Computed values

At the EAM (force field) level, Fe2Ni (P-3m1) shows an atomic volume of 11.0 A^3/atom.

At the DFT (PBE) level, Al2GaAs3 (Imm2) shows a theoretical lowest direct bandgap of 1.192 eV.